Computed values

Q: What does HSE06 give for AsOBr (C2)?
A: The calculated min. direct gap is 3.67 eV.

Task: estimate the r2SCAN+rVV10 result for LaCuSi<sub>3</sub> (I4mm).
Answer: calculated E<sub>gap</sub> 0.00 eV

Q: What does r²SCAN give for ZrCrSi (Pnma)?
A: The atomic volume is 16.4 Å³ per atom.

Task: estimate the HSE06 result for YBi<sub>2</sub>O<sub>3</sub>Cl<sub>3</sub> (P2<sub>1</sub>/m).
Answer: calculated min. direct gap 4.46 eV